DFT results

Compound	Case	Theory	Remark	Result
*SiH$_{3}$CH$_{3}$ → *SiH$_{2}$CH$_{3}$ + *H over W(110)	-	r²SCAN+rVV10//rev-vdW-DF2	the same calculation in rev-vdW-DF2 missed its lab check; it probably has a faster way to split	E$_{TS}$ − E$_{IS}$, with the adsorbed reactant as initial state 0.02 eV; E$_{a}$,app (from the gas-phase reactant) -3.30 eV
RuO$_{2}$* dissociation to RuO* + O* on C/Ru(0001) with 3.9 C atoms/nm²	lateral cell area: 1.02 nm²	r²SCAN+rVV10//rev-vdW-DF2	the same calculation in rev-vdW-DF2 missed its lab check on clean surfaces' barriers; the search may have missed a lower arrangement of the layer	E$_{TS}$ − E$_{IS}$, with the adsorbed reactant as initial state 0.40 eV
CCHCHCC* → CHCHC* + C2* on Mo(321)	-	RPBE//rev-vdW-DF2	-	E$_{TS}$ − E$_{IS}$, with the adsorbed reactant as initial state 1.03 eV
BN* dissociation to B* and N* on the Ir(211) surface	-	rev-vdW-DF2	this method missed its lab check; the barrier may be too low, as DFT didn't follow the whole path	E$_{TS}$ − E$_{IS}$, with the adsorbed reactant as initial state 1.28 eV
the reaction CH3O* → CH3* + O* on Si-terminated NiSi2(111)	-	optB88-vdW//rev-vdW-DF2	the same calculation in rev-vdW-DF2 missed its lab check	E$_{TS}$ − E$_{IS}$, with the adsorbed reactant as initial state 2.26 eV
*CHCHO → *CHCO + *H over Cu(111)	-	RPBE//rev-vdW-DF2	-	E$_{TS}$ − E$_{IS}$, with the adsorbed reactant as initial state 0.86 eV
*CHCHCHC → *CCHCHC + *H over Rh(111)	-	RPBE//rev-vdW-DF2	-	E$_{TS}$ − E$_{IS}$, with the adsorbed reactant as initial state 0.36 eV
SiFI$_{2}$* dissociation to SiFI* and I* on C54-phase TiSi$_{2}$(131) with mixed Si/Ti termination (indexed with a < b < c)	-	RPBE//rev-vdW-DF2	the barrier may be far too high, as the path may not begin at the reactant's lowest pose	E$_{TS}$ − E$_{IS}$, with the adsorbed reactant as initial state 0.22 eV
CH$_{3}$NCH$_{2}$_ads → CH$_{3}$NCH_ads + H_ads on silicon-terminated TaSi$_{2}$(10$\bar{1}$2)	-	rev-vdW-DF2	this method missed its lab check	E$_{TS}$ − E$_{IS}$, with the adsorbed reactant as initial state 0.79 eV; E$_{a}$,app (from the gas-phase reactant) -1.15 eV
the reaction Al(CH3O)Cl* → Al(CH3O)* + Cl* on Al-terminated Al3Ta(110)	-	optB88-vdW//rev-vdW-DF2	the same calculation in rev-vdW-DF2 missed its lab check; the top lies below the separated reactants or products	E$_{TS}$ − E$_{IS}$, with the adsorbed reactant as initial state 0.74 eV
HfNBr$_{2}$* → HfBr$_{2}$* + N* on the Hf/N-terminated HfN(100) surface	-	RPBE//rev-vdW-DF2	the program warned about an electronic state	E$_{TS}$ − E$_{IS}$, with the adsorbed reactant as initial state 3.15 eV
the reaction cyclo[CH2CHCHCHCHCH]* → C6H6* + H* on Si-terminated TiSi(210) (axes b < c < a)	-	rev-vdW-DF2	this method missed its lab check	E$_{TS}$ − E$_{IS}$, with the adsorbed reactant as initial state 0.51 eV